Calculated properties

Crystal & Space group & System & measured & Functional & Remark & Result \\
\hline
SnReTe4 & P2/m & - & - & r²SCAN & - & density of states within about 0.2 eV of the Fermi level 0.438 states/eV per atom \\
Fe5Pt4Mn & P4/mmm & - & - & LDA & doubtful & density of states within about 0.2 eV of the Fermi level 0.877 states/eV per atom; spin polarisation near the Fermi level -13.02 %; largest spin moment on one atom 2.713 μB \\
WNb & Cmme & - & - & SCAN & - & density of states within about 0.2 eV of the Fermi level 0.608 states/eV per atom; mean Fermi velocity 6.345 10⁵ m/s \\
Y$_{2}$AuMg & Fm$\bar{3}$m & +2% biaxial strain in (111), no Poisson relaxation & - & HSE06 & - & density of states within about 0.2 eV of the Fermi level 0.579 states/eV per atom; mean Fermi velocity 5.592 10⁵ m/s \\
Cr3Si-type Nb$_{3}$Pt & - & ε$_{biax}$ = -3% in the (110) plane & - & vdW-DF3-opt2 & - & density of states within about 0.2 eV of the Fermi level 1.199 states/eV per atom \\
CS2 & P63/mmc & at 1.5 GPa & - & MS-PBEl & - & density of states within about 0.2 eV of the Fermi level 0.576 states/eV per atom \\
ZrSn & Cmcm & - & - & PBEsol & - & density of states within about 0.2 eV of the Fermi level 0.444 states/eV per atom; mean Fermi velocity 3.409 10⁵ m/s \\
Sb$_{3}$Te$_{4}$ & R$\bar{3}$m & in the Sb$_{3}$Se$_{4}$ lattice & - & r2SCAN+D3(BJ) & - & density of states within about 0.2 eV of the Fermi level 0.459 states/eV per atom \\
Hf$_{2}$S$_{2}$SeTe & Cm & at a pressure of 1 GPa & - & rev-vdW-DF2 & - & density of states within about 0.2 eV of the Fermi level 0.107 states/eV per atom \\
Fe$_{4}$Ni$_{3}$ & I4/mmm & - & - & r²SCAN & - & density of states within about 0.2 eV of the Fermi level 0.754 states/eV per atom; largest spin moment on one atom 2.868 μB \\
SmTi2GaN & P4/mmm & at 3 GPa & - & PBEsol & - & density of states within about 0.2 eV of the Fermi level 1.880 states/eV per atom; spin polarisation near the Fermi level 64.06 %; largest spin moment on one atom 5.273 μB \\
Pd$_{3}$Co$_{2}$In$_{2}$ & C2/m & ε$_{biax}$ = -3% in the (100) plane & - & MVS & doubtful: the average over energy may be far from the value at the Fermi level itself, and can even change the other way & density of states within about 0.2 eV of the Fermi level 0.748 states/eV per atom \\
Ge$_{2}$HgS$_{2}$Te & P$\bar{3}$m1 & at a pressure of 4.5 GPa & - & AM05 & - & density of states within about 0.2 eV of the Fermi level 0.117 states/eV per atom \\
Ca6Mg2N & Fm-3m & - & - & LDA & - & density of states within about 0.2 eV of the Fermi level 0.872 states/eV per atom \\
LiRhSi$_{2}$ & P2$_{1}$/m & - & - & PBEsol & - & density of states within about 0.2 eV of the Fermi level 0.281 states/eV per atom \\
ordered Zr$_{1.5}$Ti$_{1.5}$Ga & P$\bar{6}$m2 & in the Zr$_{3}$Ti$_{3}$Sn$_{2}$ lattice & - & r2SCAN-L & doubtful: the average over energy may be far from the value at the Fermi level itself, and can even change the other way & density of states within about 0.2 eV of the Fermi level 0.895 states/eV per atom \\
Sr$_{2}$CuPBi & P2$_{1}$/m & - & - & PBEsol & - & density of states within about 0.2 eV of the Fermi level 0.592 states/eV per atom; shear modulus (Hill average) 14.61 GPa; Young's modulus (Hill average) 38.70 GPa; Poisson's ratio (Hill average) 0.325; longitudinal speed of sound in a polycrystal 3.189 km/s; transverse speed of sound in a polycrystal 1.625 km/s \\
orthorhombic Ca2TeSeS2 & Pmm2, no. 25 & - & - & MS-PBEl & - & density of states within about 0.2 eV of the Fermi level 0.317 states/eV per atom \\
CrBiO3 & Pm-3m & - & - & PBEsol & not the ground state & density of states within about 0.2 eV of the Fermi level 0.202 states/eV per atom; spin polarisation near the Fermi level 63.79 %; shear modulus (Hill average) 86.11 GPa; Young's modulus (Hill average) 226.5 GPa; elastic constant C11 371.3 GPa; elastic constant C12 120.5 GPa \\
In$_{4}$AlN$_{4}$Sb & R3m & ε$_{biax}$ = -1% in the (0001) plane & - & PBEsol & - & density of states within about 0.2 eV of the Fermi level 0.144 states/eV per atom; energy relative to the unstrained cell 2.601 meV/atom; mean in-plane stress, positive in tension -2.178 GPa \\
WTi$_{2}$S$_{2}$Te$_{4}$ & P3m1 & - & - & vdW-DF-cx & - & density of states within about 0.2 eV of the Fermi level 0.560 states/eV per atom \\
TiNb & Pmmn & - & - & r²SCAN & - & density of states within about 0.2 eV of the Fermi level 1.633 states/eV per atom \\
In3Ag2Co2Sb3 & P3m1 & at 8 GPa & - & LDA (VWN) & - & density of states within about 0.2 eV of the Fermi level 0.499 states/eV per atom \\
ordered Hf$_{0.5}$Zr$_{0.5}$ & P$\bar{6}$m2 & ε$_{biax}$ = +1% in the (0001) plane & - & LDA & - & density of states within about 0.2 eV of the Fermi level 0.990 states/eV per atom; mean Fermi velocity 2.925 10⁵ m/s; energy relative to the unstrained cell 2.316 meV/atom; mean in-plane stress, positive in tension 1.796 GPa \\
Zr3Ir2RhGa3 & P-62m & - & - & OFR2 & - & density of states within about 0.2 eV of the Fermi level 0.504 states/eV per atom \\
AuAgF5 & P-1 & - & - & SG4 & - & density of states within about 0.2 eV of the Fermi level 0.133 states/eV per atom \\
Mn$_{3}$Si & Fm$\bar{3}$m & ε$_{biax}$ = +1% in the (001) plane & unstrained Mn3Si (Heusler type, Fm-3m): ordered moment = 0.2 μB (for Mn, Mn II site, approximate) & PBEsol & doubtful & density of states within about 0.2 eV of the Fermi level 0.970 states/eV per atom; mean Fermi velocity 1.766 10⁵ m/s; spin polarisation near the Fermi level 75.67 %; largest spin moment on one atom 2.289 μB; energy relative to the unstrained cell 1.834 meV/atom; mean in-plane stress, positive in tension 2.905 GPa \\
ZnPbGe$_{4}$N$_{2}$ & P$\bar{6}$m2 & - & - & r2SCAN+rVV10 & - & density of states within about 0.2 eV of the Fermi level 0.365 states/eV per atom \\
PdNi$_{2}$Zn & P4/mmm & in the PdNi$_{2}$Al lattice & - & v2-sregTM & - & density of states within about 0.2 eV of the Fermi level 0.722 states/eV per atom; mean Fermi velocity 3.652 10⁵ m/s; spin polarisation near the Fermi level -54.39 %; largest spin moment on one atom 0.569 μB \\
WTi$_{2}$Al$_{3}$ & Amm2 & - & - & r²SCAN & - & density of states within about 0.2 eV of the Fermi level 0.626 states/eV per atom \\
TiRuNi$_{3}$Al$_{3}$ & Amm2 & uniaxial [100] strain of +1.6%, laterally clamped & - & MS0 & - & density of states within about 0.2 eV of the Fermi level 0.613 states/eV per atom \\
tetragonal Al6YLu & P4/mmm & - & - & LAK & - & density of states within about 0.2 eV of the Fermi level 0.299 states/eV per atom \\